DFT results

Pd replacing Ni in Ni2GaSi (P4/mmm) (1 in 16) was studied in DFT (LDA), where its density of states within about 0.4 eV of the Fermi energy equals 0.277 states/eV per atom.
A neutral Sb-site vacancy in BaIn2Sb (P4mm) (32-atom cell) was studied in BEEF-vdW, where its density of states within about 0.4 eV of the Fermi energy equals 0.371 states/eV per atom.
Within DFT (LDA), BaAgAlH6 (F-43m) is found to have a density of states within about 0.4 eV of the Fermi energy of 0.074 states/eV per atom.
Zr substituting for Sr in Sr2HfAlO6 (Fm-3m) (1 in 8) was studied in r2SCAN+D3(BJ), where its density of states within about 0.4 eV of the Fermi energy equals 0.441 states/eV per atom.
Cr replacing Mn in a sheet of VMn3Te8 (1 in 9) was studied in DFT-PBEsol, where its density of states within about 0.4 eV of the Fermi energy equals 0.619 states/eV per atom, its spin polarization P close to the Fermi level equals -2.40 % and its maximum local spin moment equals 2.790 μ_B.
Neutral antisite Ag on the Al sublattice (site 4 of 4) in AgGa2Al5 (C2/m) (32-atom cell) was studied in MS0, where its density of states within about 0.4 eV of the Fermi energy equals 0.349 states/eV per atom.
ordered BaZnSi0.5Sn0.5 (P-6m2) was studied in GAM, where its density of states within about 0.4 eV of the Fermi energy equals 0.415 states/eV per atom.
A neutral Fe-site vacancy in Fe2CrO5 (C2/c) (48-atom cell) was studied in optB88-vdW, where its density of states within about 0.4 eV of the Fermi energy equals 0.667 states/eV per atom, its spin polarization P close to the Fermi level equals -0.51 %, its total spin magnetic moment of the cell equals 2.437 μ_B and its maximum local spin moment equals 2.147 μ_B.